r2SCAN+rVV10 shifted to the HSE06 gap gives Ga3AsTe2Se (Cm, No. 8) a n_∞ of 3.02, a clamped-ion dielectric permittivity ε(∞) of 9.13, a n(589 nm) of 3.52, a birefringence in the long-wavelength limit of 0.048, a birefringence at 589 nm of 0.045 and an E_onset (direct absorption, α = 1/μm) of 1.78 eV.